Calculated properties

otherwise H-saturated Si(001)(2×1) containing rebonded SB steps, reaction SiH2Cl* + H* → SiH2* + HCl(g) (elimination from an adsorbed fragment; the group's Cl leaves with the other site's H, and its Si atom bonds to that site) at two neighbouring rebonded atoms at a step's foot (Si-SiH2Cl and Si-H), 4.73 nm² cell by HSE06-D3(BJ)//r²SCAN+rVV10 (remark: not checked against measurements) => ΔE to the non-interacting products (reaction energy) 2.07 eV, reaction energy to the adsorbed products, before desorption 1.81 eV, desorption energy of the gaseous product 0.25 eV
amorphous Al2O3 with 7.2 OH per nm², reaction OH* + MeSH → SMe* + H2O (MeSH = methanethiol), 1.11 nm² cell by optB88-vdW//r²SCAN+rVV10 (remark: not checked against measurements; one patch of a glass that a learned potential made; the gaseous product is hardly bound there; the product isn't quite the equation's; the slab has a lower form) => reaction energy to the adsorbed products, relative to the separated reactants 0.35 eV
reaction cyclo[C(CH2CH3)(SiH2)CHCHCHCH]* → cyclo[C(CH2CH3)(SiH)CHCHCHCH]* + H* on Ni/Si-terminated NiSi(010) (axes b < a < c) by optB88-vdW//rev-vdW-DF2 (remark: not checked against measurements) => surface reaction energy ΔE, each adsorbate in its own cell -0.21 eV
clean tungsten (110) surface, reaction Mo(cht)(CO)3 → C10H7MoO3* + H* (by C-H scission; Mo(cht)(CO)3 = tricarbonyl(cycloheptatriene)molybdenum) at a full inhibitor layer of 3-hexyne (bound by hexyne → C6H9* + ½ H2; 3.4 per nm²), 1.48 nm² cell by rev-vdW-DF2//r²SCAN+rVV10 (remark: not checked against measurements) => reaction energy to the adsorbed products, relative to the separated reactants 2.19 eV
scission of surface-bound CH3NH2 into surface-bound CH3 and NH2 on the Hf/N termination of HfN(100) by RPBE//rev-vdW-DF2 (remark: not checked against measurements; the program warned about an electronic state) => surface reaction energy ΔE, each adsorbate in its own cell -1.10 eV
dissociation of adsorbed NH3 into adsorbed NH2 and H on NH-precovered Ru(0001) (9.8 NH per nm²), 1.02 nm² cell by rev-vdW-DF2 (remark: not checked against measurements; the layer rearranges into a higher form than its reference, and a lower one may exist) => surface reaction energy ΔE, each adsorbate in its own cell 0.38 eV
decomposition of surface-bound CHOH to CH* and OH* on Ru/Si-terminated CsCl-type RuSi (110) by rev-vdW-DF2 (remark: not checked against measurements) => surface reaction energy ΔE, each adsorbate in its own cell -0.50 eV
CH3NH2* decomposition to CH3NH* + H* on the Si termination of C49-TiSi2(021) in the a < c < b cell setting by RPBE//rev-vdW-DF2 (remark: not checked against measurements) => surface reaction energy ΔE, each adsorbate in its own cell -0.59 eV
adsorbate-free wurtzite ZnO(10-10), etch step *OH + *OH → *O + H2O(g) (H2O forming from OH and a neighbouring OH; once the site has reacted with 2 HCl), 1.34 nm² cell by HSE06-D3(BJ)//r²SCAN+rVV10 (remark: not checked against measurements; other bonds change too; the initial surface may have a lower form) => ΔE to separated products, best site found 1.94 eV
amorphous Si3N4, surface groups: 4.3 NH2/nm² + 4.3 NH/nm², reaction N-H* + AsH3 → N-AsH2* + H2, 1.16 nm² cell by r²SCAN+rVV10 (remark: not checked against measurements; its edge-sharing tetrahedra may be unusually reactive; one patch of a glass that a learned potential made; the slab has a lower form) => reaction energy to the adsorbed products, relative to the separated reactants 0.31 eV, reaction energy to the fully separated products, referenced to the separated reactants 0.41 eV, desorption energy of the gaseous by-product 0.10 eV
reaction of adsorbed cyclo[CCCHCHCHCH] with adsorbed O to adsorbed cyclo[CCCCHCHCH] and OH on Mo(321) by rev-vdW-DF2 (remark: not checked against measurements) => surface reaction energy ΔE, each adsorbate in its own cell 0.69 eV
H/Ge(001)-(2×1) with ε∥ = −3.0%, reaction H* + H* → H2(g) (recombinative desorption) at neighbouring atoms of two dimers in one row (Ge-H and Ge-H), 2.41 nm² cell by rev-vdW-DF2//r²SCAN+rVV10 (remark: not checked against measurements) => ΔE to the non-interacting products (reaction energy) 1.16 eV
amorphous HfO2 surface with an OH density of 6.7 nm⁻², reaction OH* + CF3COOH → O2CCF3* + H2O, 1.19 nm² cell by optB88-vdW//r²SCAN+rVV10 (remark: not checked against measurements; one patch of a glass that a learned potential made) => reaction energy to the adsorbed products, relative to the separated reactants -1.58 eV, reaction energy to the fully separated products, referenced to the separated reactants -0.88 eV, desorption energy of the gaseous by-product 0.70 eV
surface reaction CF3C(O)O_ads → CF3_ads + CO2_ads over Ir(211) by rev-vdW-DF2 (remark: not checked against measurements) => surface reaction energy ΔE, each adsorbate in its own cell 0.00 eV
a-Si:H (10% H, H12Si108 cell), reaction Si-H + HF → Si-F + H2 of one molecule with one Si-H bond, at one 1.49 Å bond picked for a low transition state, with the attacked Si bonded to H at 1.49, H at 1.49, Si at 2.30 and Si at 2.30 Å, and the leaving H to Si at 1.49 Å, the 1st of 2 such by r²SCAN+rVV10 (remark: this method missed its lab check on reaction energies; a learned potential made the glass; some cells of the glass have a lower form) => overall reaction energy from the separated molecule and glass to the reacted glass and gaseous by-product (negative if exothermic) -1.03 eV
reaction Rh(acac)(cod)* → Rh(CH3C(O)CHC(CH2)O)(cod)* + H* on Rh(111), acac: acetylacetonate, cod: 1,5-cyclooctadiene by rev-vdW-DF2 (remark: this method puts whole depositions too far uphill) => surface reaction energy ΔE, each adsorbate in its own cell -0.30 eV